Computed values

CH2 adsorbed on Ru(0001) precovered with 1.3 dmpd per nm², 1.59 nm² cell, dmpd: 2,4-dimethylpentadienyl by rev-vdW-DF2 => shortest bond from adsorbate C to surface Ru 2.06 Å, shortest bond from adsorbate H to surface Ru 1.80 Å, longest C-H bond length within the adsorbate 1.23 Å
α-Ga2O3 (R-3c), interstitial Ar by DFT-HSE06 (remark: the guest may have taken a host atom's site) => distance from the Ar atom to its nearest neighbour, Ga (charge +4) 2.31 Å
[TiF6]²⁻/[TiF6]³⁻ redox couple in water by r2SCAN-D4/SMD//B3LYP-D4 with no outer waters and a literature proton hydration energy (remark: the same calculation in ωB97M-V/SMD missed its lab check; the method's mean absolute error on like measurements is 0.26 V) => standard reduction potential vs SHE -2.33 V
aqueous HF + Si(OH)3(Ge(SiH3)3) reaction that gives SiF(OH)3 + GeH(SiH3)3, 1 molar in pure water, molecules treated as undissociated, explicit solvent omitted by r2SCAN-D4/SMD//B3LYP-D4 (remark: checked against only a few measurements; the continuum hydrates HF too weakly) => Gibbs energy of reaction at 25 °C -133.9 kJ/mol
chlorinated α-phase Al2O3(0001) bearing 5.1 terminal chlorine (Cl) and 5.1 bridging OH groups per nm², C atom (in C4H10AlO; bonded to H, O and 2 C) of the adsorbed product of the step O-H* + AlMe2(OiPr) → O-AlMe(OiPr)* + CH4, adsorbed at an areal density of 0.73/nm² by r2SCAN on r2SCAN+rVV10 geometries (remark: the product may have lower forms) => Bader charge of C (ground state) 0.42 e, Bader charge of C (with the core hole, counting its charge) -0.60 e, adsorbate's gain of Bader electrons with the core hole (which overstates the charge transfer) 0.14
3C-SiC (space group F-43m) doped with 1.5×10²¹ cm⁻³ Se occupying 3.12% of the C sites, periodically repeated neutral dopants, lattice constants fixed at the undoped r2SCAN values, no SOC by HSE06 on r2SCAN geometries (remark: this method missed its lab check; the mass is rough, as the band is strongly mixed) => optical effective mass of the electrons 0.382 m_e, unscreened plasma energy 3.30 eV
polar orthorhombic (Pca21) Hf0.5Zr0.5O2 with La on 6.25% of the cation sites and Ta on 6.25% of the cation sites, (001) film at -2% biaxial strain, one quasi-random Hf14Zr14La2Ta2O64 cell, uniform polarization reversal through the tetragonal structure by r2SCAN+rVV10 (remark: not checked against measurements) => switching barrier 41.6 meV per formula unit, energy of the reversed state relative to the start, with the dopants left in place -8.4 meV per formula unit, spontaneous polarization (half the charge switched along c) 56.9 μC/cm²
the reactant complex of the gas-phase protolysis AlH(CH3)(NH2) + NH3 → AlH(NH2)2 + CH4, singlet by ωB97X-D3(BJ) => Al-C distance (bond that the reaction breaks) 1.97 Å, Al-C Mayer bond order (bond that the reaction breaks) 1.05, H-N distance (bond that the reaction breaks) 1.02 Å, H-N Mayer bond order (bond that the reaction breaks) 0.97, Al-N distance (bond that the reaction forms) 2.08 Å, Al-N Mayer bond order (bond that the reaction forms) 0.47
CH3F(ads) → CH3(ads) + F(ads) on Al/Cu-terminated θ-CuAl2(101) by harmonic transition-state theory on optB88-vdW//rev-vdW-DF2 (remark: the same calculation in rev-vdW-DF2 missed its lab check on barriers) => log10 of the forward rate constant in s⁻¹ (200 °C) 9.2, log10 of the forward rate constant in s⁻¹ (300 °C) 9.8, log10 of the forward rate constant in s⁻¹ (400 °C) 10.2, log10 of the backward rate constant in s⁻¹ (300 °C, per site at unit coverages) -9.7, log10 of the reaction probability per collision from the gas (300 °C) -2.2
Mo60N15O25 as a non-crystalline solid, prepared by the melt-quenching technique by r2SCAN on PBEsol geometries (remark: a learned potential made the glass) => density of states at the Fermi level 0.45 states/(eV atom)
bare (10-10)-oriented AlN surface, ordered monolayer of the phosphonic acid C6H6F9O3P (R-PO(OH)2 → RPO3H* + H*, R = 1H,1H,2H,2H-perfluorohexyl, H* on a surface anion) by rev-vdW-DF2 (remark: this kind of calculation missed its lab check; at one density or more, protons moved, so the layer isn't quite the equation's product) => packing density with the lowest energy per molecule (out of 2.16, 2.59 and 3.24) 2.16 molecules/nm²
hydroxylated wurtzite ZnO(10-10), with 3.0 terminal OH, 3.0 bridging OH and 3.0 H2O per nm² of surface, O atom (in C5HF6O2; bonded to C, and to Zn of the surface) of reacted hexafluoroacetylacetone (enol) (split into C5HF6O2 (on Zn) and H (on O)), adsorbed at an areal density of 0.75/nm² by PBEsol ΔSCF on r2SCAN+rVV10 geometries (remark: not checked against measurements; other products may be lower) => core-level O 1s binding-energy shift (relative to O bonded to C in gaseous Hhfac) -2.38 eV
one ruthenium atom incorporated on the aluminum sublattice in the outermost plane of the aluminum-terminated (100) face of NiAl by BEEF-vdW on rescaled rev-vdW-DF2 geometries (remark: the same calculation in rev-vdW-DF2 missed its lab check on pure metals) => segregation energy (from the like site 5.7 Å deep, negative if this site is favored) -1.31 eV
wurtzite GaN (P63mc), Mo on Ga's site, charge +1, spin 1, about C3v symmetry, nucleus: N with 3 Ga at 1.98 Å and 1 Mo at 2.02 Å, 2.02 Å from the atom with the most spin by DFT-HSE06 => isotropic ¹⁴N hyperfine coupling a -2.56 MHz, axial ¹⁴N hyperfine coupling b (A∥ = a + 2b) -1.06 MHz, quadrupole coupling eQVzz/h of ¹⁴N -0.21 MHz, field-gradient asymmetry η 0.00, net spin on the atom (in its Voronoi cell) 0.072 electrons, net s spin on the atom (in its PAW sphere) -0.001 electrons
adsorbed CH3CH2CH2C on Al-terminated Ni2Al3(10-11) by RPBE//rev-vdW-DF2 (remark: the same calculation in rev-vdW-DF2 missed its lab check) => formation energy (against CH4(g) and H2(g)) 3.10 eV
amorphous Ta2O5 with 4.7 OH per nm², reaction O-H* + Zr(NEtMe)4 → O-Zr(NEtMe)3* + HNEtMe (first ligand exchange), 1.27 nm² cell by r2SCAN+rVV10 (remark: not checked against measurements; one patch of a glass that a learned potential made) => reaction energy (from the separated reactants to the separated products) -1.73 eV, reaction energy (from the separated reactants to the separated products, at the best site found) -2.36 eV, reaction energy (from the separated reactants to the adsorbed products, before desorption) -2.85 eV, desorption energy of the gaseous product 1.12 eV
TaN (P-62m), K migration by the vacancy mechanism, on Ta's site, paired with a vacancy of Ta, rich limits set by the pure elements or spontaneous vacancies, ignoring other compounds by optB86b-vdW on r2SCAN geometries (remark: the same calculation in r2SCAN missed its lab check; may not be converged with the cell's size; diffusion in real samples may be far faster) => activation energy of diffusion with equilibrium vacancies (Ta-rich) 7.04 eV, activation energy of diffusion with equilibrium vacancies (N-rich) 4.36 eV
MoSi2 (molybdenum disilicide) (I4/mmm), V_Mo–P complex, P coordinated by 7 Si and 1 Mo, vacancy formation energy included, P from PH3 releasing H2, removed Mo referenced to elemental Mo by PBEsol on rescaled r2SCAN geometries (remark: not checked against measurements; vacancy energies converge slowly with the cell's size in this crystal) => solution energy (without zero-point energy) 5.21 eV, solution energy (with zero-point energy from r2SCAN) 5.03 eV
amorphous Ga-Zn mixed oxide with a molar Ga-to-Zn ratio of 5:1, Zn atom (bonded to 4 O; 3.50 Å from the defect) at interstitial H (charge -1; as a hydroxyl; nearest metals Ga at 2.3 Å, Ga at 2.3 Å, Zn at 3.0 Å, Ga at 3.0 Å and Ga at 3.1 Å) by DFT-r2SCAN (remark: such values missed their lab check; a learned potential made the glass; the structure isn't a minimum in HSE06; metals trap two of the electrons) => quadrupole coupling C_Q of ⁶⁷Zn 39.4 MHz, field-gradient asymmetry η 0.42
the gas-phase ligand exchange AlF3 + GeH4 → AlHF2 + GeH3F by ωB97X-D3(BJ) => Al-F distance (reacting bond in the first reactant) 1.64 Å, Al-F Mayer bond order (reacting bond in the first reactant) 1.15, Hirshfeld charge on the Al in the first reactant 0.86 e, Ge-H distance (reacting bond in the second reactant) 1.53 Å, Ge-H Mayer bond order (reacting bond in the second reactant) 0.96, Hirshfeld charge on the Ge in the second reactant 0.24 e
Mo(110) (clean), band of the antisymmetric deformation of CH3 bonded to Mo and Si (mixed with the umbrella of CH3 bonded to N; the higher in wavenumber of 2 such; 2 modes per cell) at the reacting site after the step SiMe3(NMe2) → SiMe3* + NMe2*, 1.1 nm² supercell by DFT-PBEsol (remark: not checked against measurements; the product may have lower forms) => infrared intensity (per cell, field normal to the surface) 2.0 km/mol
Mn atom dissolved interstitially in amorphous InGaZnO4, EF = Eg/2 above the VBM by DFT-r2SCAN (remark: not checked against measurements; a learned potential made the glass) => most stable charge state 3 e
otherwise H-covered diamond(001)-2×1, reaction C2H5* → H* + C2H4(g) (β-hydride elimination; the group's β H atom goes to the C atom that bore the alkyl) at the two atoms of one dimer (C-C2H5 and C-H), surface cell area 1.01 nm² by r2SCAN+rVV10 => zero-point correction to the reaction energy (to the separated products) -0.15 eV
anatase (titania), substitutional Al on the Ti site, net spin moment: 1 μB for charge 0, 0 μB for charge -1 by HISS + one-dimensional multiphonon theory with HSE06 coupling (remark: the same atoms are lower as another defect; the carrier changes its orbital on the way; other routes probably dominate; such values missed their lab check badly, and real capture can be far faster) => direct multiphonon capture cross-section at 300 K (electron capture at charge 0) 6.9e-21 cm²
the reaction 2 Cu(s) + Cu(P(CH3)3)Cp(g) → Cu3P(s) + 9/2 C(s) + 7/2 CH4(g) by r2SCAN+rVV10//rev-vdW-DF2 (remark: this method missed its lab check, putting depositions too far uphill) => electronic reaction energy -3.68 eV, reaction free energy with each gas at 1 bar (200 °C) -5.17 eV, reaction free energy with each gas at 1 bar (300 °C) -5.45 eV, reaction free energy with each gas at 1 bar (400 °C) -5.71 eV
free-standing (100) slab of polar orthorhombic (Pca21) ZrO2 with 6 cation layers, polar axis c, 1×2 cell, bare, doped with 1 N for O and 1 F for O per 51 Å² cell, dopants in the second cation layer by PBEsol on r2SCAN+rVV10 geometries (remark: the same calculation in r2SCAN+rVV10 missed its lab check; the doped film is only metastable; the doped film is only metastable with the dopants in the middle) => segregation energy from the film's middle (negative if favorable) -0.119 eV per N
Al(N(CH3)2)2F(a) → Al(N(CH3)2)2(a) + F(a) on Al-terminated D0_23-type ZrAl3(110) by rev-vdW-DF2 (remark: this method missed its lab check) => activation barrier from the adsorbed reactant 0.56 eV, energy of the transition state relative to the gas-phase reactant -2.54 eV
TiSi2 (titanium disilicide) (Fddd), interstitial P, other low-energy position, P in place of a host Si pushed off-site, P neighbors Ti ×5 and Si ×6, P offset 0.00 Å from the nearest regular Si lattice site by DFT-r2SCAN => vibrational energy ħω of P in the fixed host (lowest of three modes) 29 meV, vibrational energy ħω of P in the fixed host (middle of three modes) 30 meV, vibrational energy ħω of P in the fixed host (highest of three modes) 38 meV
amorphous In-Ga-Zn-O (In:Ga:Zn = 3:1:1), O atom (neighbours In at 2.04 Å (which has 5 O), In at 2.08 Å (6 O), In at 2.10 Å (4 O); 2.67 Å from the defect) at an O vacancy holding one H (charge -1; as H on metal; the missing O was bonded to 2 In and 2 Zn; nearest metals Zn at 1.7 Å, In at 1.9 Å, Zn at 2.2 Å, In at 2.4 Å and Zn at 3.3 Å) by DFT-r2SCAN (remark: not checked against measurements; a learned potential made the glass; it may ionize in a larger cell; metals trap two of the electrons, and in HSE06 such forms are almost never as stable as charge +1; without the cell's charged background, about 0.2 eV higher per unit of positive charge; with the core hole its sign may differ) => initial-state O 1s binding-energy shift (relative to its element's mean in the defect-free film) -0.54 eV, initial-state O 1s binding-energy shift (relative to the same atom without the defect) -0.36 eV
Cl-terminated Si(100)-(2×1) with 6.8 Cl per nm² replaced by F, one impact of a neutral 25 eV Ar atom, normal incidence, b = 1.31 Å and 0.63 Å to Si atoms at 2.5 Å and 3.8 Å below the top respectively, Ts = 0 K, depth counted from the highest atom of the host, positive below by r2SCAN molecular dynamics (remark: one trajectory, not a mean) => kinetic energy of the slab (at 37.3 fs) 0.82 eV, kinetic energy of the slab (at 43.5 fs) 0.84 eV, kinetic energy of the slab (at 54.5 fs) 2.53 eV, kinetic energy of the slab (at 72.4 fs) 6.61 eV, kinetic energy of the slab (at 223.1 fs) 5.70 eV, kinetic energy of the slab (at 373.1 fs) 6.41 eV
Ni2Si (dinickel silicide) (Pnma), Cl_i migration, along the fastest direction [010], p(Cl2) = 1 bar, assuming a dilute solution and no compound formation by r2SCAN + harmonic transition-state theory (remark: not checked against measurements; the small cell strains the interstitial, raising its energy; the small cell strains the saddle, raising its energy; an unconverged hop may be higher) => log10 of the permeability in atoms/(m s) (100 °C) -72.7, log10 of the permeability in atoms/(m s) (400 °C) -32.5, log10 of the permeability in atoms/(m s) (800 °C) -13.8
amorphous HfO2 with 6.7 OH groups/nm², N atom (bonded to H and 2 C, and to Hf of the surface) of intact adsorbed HNEtMe, adsorbed at an areal density of 0.84/nm² by PBEsol ΔSCF on r2SCAN+rVV10 geometries (remark: its lab check passed, but had no case like this; one small patch, and a learned potential made the glass) => core-level N 1s binding energy (from the vacuum level of the adsorbate-free surface, calibrated to one measured line) 404.52 eV